the Cl4 I1 Rb5(100) surface [C2/m, no. 12] (20.5 Å thin film) was studied in vdW-DF2, where its calculated energy band gap equals 2.7 eV. the Br1 Cl2 Li1 Mg1(100) surface [P2₁/m, no. 11] (12.5 Å thin film) was studied in HISS+SOC (remark: doubtful: it includes the strain energy of another functional's geometry), where its surface energy per unit area equals 0.2 J/m^2.